Crystal  Symmetry  Theory  Surface energy [J/m²]
(210)-oriented CaLiSbSiO6 surface  P42/n  r2SCAN meta-GGA  1.1
(001)-oriented GaCd2Ag2AsSe6 surface  Cm  r2SCAN meta-GGA  0.2